Calculated properties

With PBEsol+D3(BJ), we obtain for trigonal Te (P3₁21) a lowest zone-center optical phonon frequency (negative if imaginary) of 80.33 cm⁻¹.

Calculations on MgZnO₂ (P3m1) (+1.5% (0001) biaxial strain, out-of-plane dimension fixed) with DFT-PBE yield a lowest zone-center optical phonon frequency (negative if imaginary) of 133.1 cm⁻¹ and an average electronic part of the relative permittivity of 3.826.